First-principles data

* diamond(111), with one H on each top C atom, ordered monolayer of the alkene C8H8 (C-H* + R-CH=CH2 → C-CH2CH2R*, R = phenyl), 4.56 molecules per nm², 2 per cell: rev-vdW-DF2 (remark: this kind of calculation missed its lab check) z<sub>max</sub>(molecules) − z<sub>max</sub>(uncoated surface), excluding H atoms 6.7 angstrom
* a-Ga-Zn-O (cation ratio Ga:Zn = 1:5), O atom (bonded to 4 Zn; 2.71 Å from the defect) at an O vacancy (charge 0; the missing O was bonded to 1 Ga and 3 Zn; nearest metals Ga at 1.6 Å, Zn at 1.7 Å, Zn at 2.6 Å, Zn at 2.8 Å and Ga at 3.2 Å): DFT (r2SCAN) (remark: such values missed their lab check; a learned potential made the glass; the sign means little, as η is near 1) ¹⁷O QCC (C_Q) 3.00 MHz, EFG tensor asymmetry 0.94
* the gas-phase dissociative ionization e⁻ + GaH2(hmds) → GaH2 + hmds⁺ (rearranged) + 2 e⁻, hmds: bis(trimethylsilyl)amido: B2GP-PLYP-D3(BJ)//ωB97X-D3(BJ) (remark: not checked against measurements) 0 K thermochemical limit for the reaction 9.81 eV
* interstitial Rh atom in a-SiO<sub>2</sub> with an OH:Si ratio of 1:6, charge +3, Fermi level at mid-gap, mean over cells' lowest sites: PBEsol on r2SCAN geometries (remark: not checked against measurements; the glass is a bond-switching model) E<sub>sol</sub> vs. bulk Rh 9.70 eV, solution energy relative to a free Rh atom 3.03 eV
* AlSb:Sn (F-43m, [Sn] = 1.1×10²¹ cm⁻³, 6.25% of the Al sublattice), periodic array of neutral dopants, at the undoped r2SCAN+rVV10 lattice, no spin-orbit coupling: TASK on r2SCAN geometries (remark: not checked against measurements) net magnetic moment per dopant 0.80 Bohr magnetons, atom-resolved magnetic moment M(Sn) 0.09 Bohr magnetons, moment carried by the atoms neighbouring tin 0.33 Bohr magnetons
* m-zirconium oxide, vacancy–Ta defect pair (V<sub>O</sub>–Ta<sub>Zr</sub>), charge 0, spin 1/2, on the O site with 4 Zr at a mean 2.21 Å, about C1 symmetry, nucleus: O with 3 Zr at 2.16 to 2.27 Å and 1 Ta at 2.22 Å, 2.22 Å from the atom with the most spin: hybrid DFT (HSE06) ¹⁷O HFC principal value A<sub>ii</sub> (lowest in magnitude) 3.11 MHz, ¹⁷O HFC principal value A<sub>ii</sub> (second largest in magnitude) 4.15 MHz, principal component of A(¹⁷O) with the largest absolute value -4.86 MHz, core-polarization contribution to the ¹⁷O isotropic hyperfine coupling constant 0.79 MHz
* chlorinated α-Al<sub>2</sub>O<sub>3</sub> (0001) surface with 5.1 terminal Cl and 5.1 bridging OH groups per square nanometre, reaction O-H* + ZnEt2 → O-ZnEt* + C2H6 (first ligand exchange), 1.37 nm² cell: transition-state theory on ωB97M-V//r2SCAN+rVV10 (remark: r2SCAN+rVV10 missed its lab check on barriers; a lower path may exist) common logarithm of the rate constant in s⁻¹ for the adsorbed reactant to cross the barrier at 100 °C 3.5, common logarithm of the rate constant in s⁻¹ for the adsorbed reactant to cross the barrier at 200 °C 5.5, common logarithm of the rate constant in s⁻¹ for the adsorbed reactant to cross the barrier at 300 °C 6.8, common logarithm of the rate constant in s⁻¹ for the adsorbed reactant to cross the barrier at 400 °C 7.7
* Si0.5Ge0.5(100), with OH on each dimer's Si and H on its Ge, on alternate sides of the row, band of the bend of GeH bonded to three Si (2 modes per cell) at the reacting site before the step O-H* + SiMe3(NMe2) → O-SiMe3* + HNMe2, 1.2 nm² cell: DFT (PBEsol) (remark: one random arrangement of the alloy) intensity-weighted band center in the harmonic approximation 537 cm-1
* capacitor at V = 0 (film: wurtzite Al<sub>0.67</sub>Sc<sub>0.33</sub>N (0001), both electrodes: TiN (111) with Ti termination), 8 cation planes thick, ordered alloy with zigzag chains of the rarer cation, rock-salt TiN strained to fit the film, abrupt single-domain model, with Pt in place of the metal of the electrode's first plane at its top interface: RPBE on r2SCAN+rVV10 geometries (remark: not checked against measurements; the electrode is strained by up to 5.6%; an electrode reconstructed) ferroelectric modulation of the two-interface mean electron barrier (P↑ minus P↓) -0.18 eV, energy per unit area for upward polarization relative to downward -2.04 J m⁻²
* IrAl [Pm-3m], randomly placed Cl atoms on Ir sites, 11.8 per 100 lattice sites, or 24% of the Ir sites: DFT (PBEsol) (remark: the lattice partly rebuilt itself on relaxing; a cell changed shape, which a film might not allow; not fully relaxed) typical Cl–Cl nearest-neighbor distance 2.88 angstrom, typical nearest-neighbor distance from Cl to Ir 2.61 angstrom, typical nearest-neighbor distance from Cl to Al 2.31 angstrom, typical Ir–Ir nearest-neighbor distance 2.91 angstrom, typical nearest-neighbor distance from Ir to Al 2.49 angstrom, typical Al–Al nearest-neighbor distance 2.82 angstrom
* Cu (copper) [Fm-3m, no. 225], periodically ordered alloy containing 1 W_Cu per 16 Cu lattice sites, neutral Cu15W cell of symmetry Im-3m, in tension along [110], other stresses relaxed: RPBE true tensile stress σ at ε = 8.1% 3.93 GPa, true tensile stress σ at ε = 8.8% 3.76 GPa, true tensile stress σ at ε = 10% 3.20 GPa
* AlSb (F-43m) at a substitutional Te doping level of 5.4×10²⁰ cm⁻³ (Sb-site dopant fraction x = 3.12%), periodic array of neutral dopants, at the undoped r2SCAN+rVV10 lattice, no spin-orbit coupling: TASK on r2SCAN geometries (remark: the same calculation in HSE06 missed its lab check) optical effective mass for the same electron doping modeled by a rigid Fermi-level shift in the undoped host 0.404 m_e, unscreened plasma energy E<sub>p</sub> for an equal density of conduction electrons in the frozen band structure of the undoped crystal 1.35 eV
* α-cristobalite SiO2(101) with 4.9 single silanols per nm², band of the Si-O stretch of O bonded to Hf and Si (mixed with the Hf-O stretch of O bonded to Hf and Si; the higher in wavenumber of 2 such; one mode per cell) at the reacting site after the step Hf-O-H* + SiMe3(NMe2) → Hf-O-SiMe3* + HNMe2 (earlier: HfCl4 binds at O-H and loses Cl as HCl, then H2O replaces the grafted group's Cl with OH, releasing HCl (three times)), 1.6 nm² cell: DFT (PBEsol) (remark: not checked against measurements; another conformer than in r2SCAN+rVV10; a dipole slope is far from the other methods'; the product may have lower forms; rough, from few k-points) in-plane IR intensity per cell (x + y) 230 km/mol
* the reaction SiH3N(CH3)2* → N(CH3)2* + SiH3* on Si-terminated MnP-type RhSi(011) (axes b < a < c) precovered with 20.2 Rh per nm², 1.58 nm² cell: r2SCAN+rVV10//rev-vdW-DF2 (remark: the same calculation in rev-vdW-DF2 missed its lab check on clean surfaces' barriers; the path may rise further; only an estimate, as no saddle converged; a reactant or product has no intact minimum; further bonds break past the saddle) transition-state energy relative to the gas-phase reactant -0.65 eV
* O vacancy with added H near the amorphous HfO<sub>2</sub>/amorphous Al<sub>2</sub>O<sub>3</sub> interface, 5.5 Å into the amorphous HfO2 from interface 1: HISS (remark: one site in one model; a metastable level in HSE06; the passivant doesn't stay bonded at the defect; includes a wider rearrangement of the stack; an unsure charge correction; its depth differs with its charge; the same calculation in HSE06 missed its lab check) (+3/+2) charge transition level above the VBM of amorphous HfO<sub>2</sub> 4.97 eV
* aqueous Si(OH)<sub>2</sub>F-OSiH<sub>3</sub> + OH⁻ reaction (Si–O cleavage, SiO<sub>2</sub> cluster model), 6 further explicit waters, etchant at 1 mol/L, associative path: r2SCAN-D4/SMD//B3LYP-D4 (remark: this method missed its lab check) ΔG‡ at 25 °C (maximum rise in G from the reactants or any prior minimum) 51.3 kJ mol⁻¹, log₁₀(k<sub>TST</sub>/s⁻¹) per bond (25 °C, [etchant] = 1 M) 3.8
* anatase TiO<sub>2</sub> co-doped with 1 In and 1 Sb on Ti sites per 16 formula units, lowest arrangement found, stress-free: r2SCAN+rVV10 (remark: this method missed its lab check; the rutile cell can't hold a distortion that may lower it; these methods wrongly put other TiO2 phases below rutile) E<sub>rel</sub> (rutile reference) 36.2 meV per formula unit
* gaseous Zr(MeCp), name: (methylcyclopentadienyl)zirconium: binary-encounter-Bethe (BEB) theory on G0W0 levels//ωB97X-D3(BJ) (remark: not checked against measurements; a ground state's spin is unsure) peak value of the total electron ionisation cross-section Q<sub>ion</sub> 23.5 Å², electron energy at the peak of the ionisation cross section 62 eV
* a-In-Zn-O (cation ratio In:Zn = 5:1), In atom (bonded to 6 O; 3.62 Å from the defect) at an O vacancy (charge +2; the missing O was bonded to 4 In; nearest metals In at 2.1 Å, In at 2.4 Å, In at 2.6 Å, In at 3.1 Å and In at 3.1 Å): DFT (r2SCAN) (remark: not checked against measurements; a learned potential made the glass; without the cell's charged background, about 0.2 eV higher per unit of positive charge; with the core hole its sign may differ) initial-state In 1s core-level binding energy shift relative to the In average in the defect-free film -0.21 eV, initial-state ΔBE(In 1s) vs. the same atom without the defect -0.01 eV
* AuAl<sub>2</sub> (purple gold) [Fm-3m, no. 225], Ar at an interstitial site (Ar<sub>i</sub>), most stable site, Ar taken from Ar gas: r2SCAN+rVV10 on rescaled r2SCAN geometries (remark: not checked against measurements) solution energy without ZPE correction 6.29 eV, solution energy with zero-point vibrational energy (ZPVE) evaluated at the r2SCAN level 6.32 eV
* 4H-silicon carbide, F–Be defect pair (F<sub>C</sub>–Be<sub>Si</sub>), 4H polytype, charge 0, spin 1/2, on the hexagonal site of Si and the quasi-cubic site of C, about C1 symmetry, nucleus: Si with 4 C at 1.87 to 1.89 Å, 2.92 Å from the atom with the most spin: hybrid DFT (HSE06) (remark: this charge is never the stable one) N↑ − N↓ in the atom's Voronoi cell 0.027 electrons, net s-electron spin within the atom's projector augmented-wave sphere 0.005 electrons, site-projected net spin of p character (PAW sphere) 0.004 electrons, d-orbital spin population in the atom's PAW sphere 0.006 electrons
* amorphous In-Ga-Zn oxide (In:Ga:Zn = 1:4:1), O atom (bonded to 1 Ga and 2 Zn; to 2 Ga and 2 Zn without the defect; 2.79 Å from the defect) at interstitial H (charge -1; as a hydroxyl; nearest metals Ga at 2.3 Å, Ga at 2.5 Å, Ga at 2.5 Å, Ga at 2.9 Å and In at 3.3 Å): DFT (r2SCAN) (remark: such values missed their lab check; a learned potential made the glass; metals trap two of the electrons, and in HSE06 such forms are almost never as stable as charge +1; includes a lasting rearrangement of the glass) ¹⁷O QCC (C_Q) 4.89 MHz, EFG tensor asymmetry 0.71
* H2 adsorbed on Al/Sc-terminated Al3Sc(111) precovered with 16.4 Al per nm², 1.16 nm² cell: optB88-vdW//rev-vdW-DF2 (remark: the same calculation in rev-vdW-DF2 missed its lab check on clean surfaces) adsorption energy E<sub>ads</sub> (negative = bound) -0.07 eV
* Mo(110) + 0.5 ML O (3-fold hollow, 2×1), one impact of a neutral 25 eV Ar atom, incident along the normal, on a line that passes 0.97 Å from Mo 0.1 Å below the top and 1.70 Å from Mo at the top, slab at 0 K, depths below the host's highest atom, negative above it: r2SCAN molecular dynamics (remark: one trajectory, not a mean) potential energy gain after 38 fs 11.64 eV, potential energy gain after 53.2 fs 8.20 eV, potential energy gain after 65.1 fs 10.78 eV, potential energy gain after 76.2 fs 10.99 eV, potential energy gain after 97.8 fs 11.56 eV, potential energy gain after 108.6 fs 12.79 eV
* additional C atom in a-Ti<sub>42</sub>C<sub>17</sub>N<sub>41</sub>, in one cell, at the highest saddle of the easiest endless path, with nearby atoms C 1.36, Ti 2.00, Ti 2.01, Ti 2.22 Å away, without zero-point energy: RPBE on rescaled r2SCAN geometries (remark: not checked against measurements; the glass itself settled at a saddle, which makes this unsure; a most stable site has a host atom moved to another place, and a lower one may have been missed; an unconverged hop may be higher; exchange with the host's own atoms wasn't searched, and may be easier; for H in metallic glasses such barriers are mostly above the measured ones; a learned potential made the glass) diffusion activation energy E<sub>D</sub> 3.23 eV
* a-Ta<sub>2</sub>O<sub>5</sub> functionalized with OH at 4.7 groups/nm², Al atom (in C3H8AlO2; bonded to 2 O, and to 2 O of the surface) of the adsorbed product of the step O-AlMe(OiPr)* + H2O → O-Al(OH)(OiPr)* + CH4 (earlier: AlMe2(OiPr) monomer binds at O-H and loses Me as CH4), coverage 0.79 per nm²: HSE06 ΔSCF on r2SCAN+rVV10 geometries (remark: not checked against measurements; one small patch, and a learned potential made the glass; the surface is metastable, as it has a lower form; the product may have lower forms) relative Al 2p3/2 binding energy (zero at Al bonded to O and 2 C in gas-phase Me2AlOiPr) -0.87 eV
* amorphous In-Ga-Zn-O (In:Ga:Zn = 1:3:6), O atom (bonded to 1 Ga and 3 Zn; 3.71 Å from the defect) at an O vacancy with one H 3.6 Å away (charge -1; as H on metal; the missing O was bonded to 4 Zn; the metals nearest to the vacant site are Zn at 1.6 Å, In at 1.6 Å, Zn at 1.9 Å, Zn at 3.3 Å and Zn at 3.5 Å): DFT (r2SCAN) (remark: such values missed their lab check; a learned potential made the glass; metals trap two of the electrons, and in HSE06 such forms are almost never as stable as charge +1) ¹⁷O QCC (C_Q) 2.51 MHz, EFG tensor asymmetry 0.70
* dissociative electron ionisation of an isolated MoCl<sub>5</sub>(OH) molecule giving neutral MoCl<sub>4</sub>(OH), Cl⁺ and 2 outgoing electrons: CCSD(T)//ωB97X-D3(BJ) (remark: not checked against measurements; some of this molecule's thresholds have a large triples correction) 0 K thermochemical limit for the reaction 14.22 eV
* the gas-phase dissociation Co(CO)(NO)(thf)⁻ (in loosely held pieces) → Co(CO)(NO)⁻ + THF, thf: tetrahydrofuran: ωB97M-V//ωB97X-D3(BJ) (remark: not checked against measurements; spin-contaminated) fragmentation energy at 0 K 0.31 eV
* bilayer of H-WSTe (S-W-Te from the bottom) on H-WSTe (Te-W-S from the bottom) midway between AbA BaB and AbA CbC stacking, sites lettered from the bottom, anions in capitals: optB86b-vdW (remark: not checked against measurements; sensitive to the choice of valence shells) energy measured from that of the AbA BaB registry 13.82 meV per unit cell, interlayer spacing d (between the facing atomic planes) 3.105 angstrom
* clean AlN(10-10) surface, ordered monolayer of the carboxylic acid C19H38O2 (R-COOH → RCOO* + H*, R = octadecyl, H* on a surface anion): r2SCAN+rVV10 on rev-vdW-DF2 geometries (remark: not checked against measurements; a small difference, which magnifies errors) reaction energy per additional molecule as coverage goes from 2.59 to 3.24 nm⁻² (negative if favourable) -6.3 eV, reaction energy per additional molecule as coverage goes from 3.24 to 4.32 nm⁻² (negative if favourable) -3.9 eV
* amorphous WO<sub>3</sub> network, reaction W-O + HBr → W-Br + H-O of one molecule with one W-O bond, at one 1.91 Å bond picked as typical, with the attacked W bonded to 5 O, and the leaving O to 2 W at an angle of 108° to the bond: PBE0-D3(BJ) on r2SCAN+rVV10 geometries (remark: a learned potential made the glass; its cells are open ones, with large voids; the attacked bond doesn't fully break) calculated zone-centre energy gap of the cell at the reaction's saddle point 3.69 eV, calculated E<sub>g</sub> (supercell, Γ, product state) 3.21 eV